formula, space group, case, theory, remark, surface formation energy [J m⁻²]
Ru2 V1 Zn1, "Fm-3m, #225", "(110) face, 6.3 Å film", GGA-PBEsol, -, 2.47
In3GaPAs3, Cm, "(010) surface, 6.3 Å film", GGA-PBEsol, -, 0.62
Ta2Ge, I4/mcm, "(101) surface, 8.0 Å film", HISS, doubtful: it includes the strain energy of another functional's geometry, 2.43
CsMoO3, P21/m, "(001) surface, 14.2 Å film", PET-OMat-S (machine-learned potential), -, 0.08
Ga2 Mg1 Zn6, "Immm, #71", "(010) face, 11.1 Å film", r²SCAN, -, 0.96
Cu2 Ir1 Mg4, "R-3m, #166", "(0001) face, 21.1 Å film", r2SCAN+SOC, -, 0.90
Ir4 Sc1 Y3, "P4/mmm, #123", "(110) face, 11.6 Å film", PET-OMat-S (machine-learned potential), -, 1.41
As1 Hf2 P1, "R3m, #160", "(11-20) face, 7.3 Å film", r2SCAN+SOC, doubtful: it includes the strain energy of another functional's geometry, 1.82
N1 Zn1 Zr2, "Cmcm, #63", "(001) face, 8.8 Å film", r²SCAN, -, 1.71
CuGeO3, P21/c, "(010) surface, 13.5 Å film", SevenNet-l3i5 (machine-learned potential), -, 0.84
Ti2Rh, I4/mmm, "(001) surface, 19.4 Å film", r2SCAN-L, doubtful: it includes the strain energy of another functional's geometry, 2.72
YbB6, Pm-3m, "(110) surface, 14.5 Å film", GGA-PBEsol, -, 3.25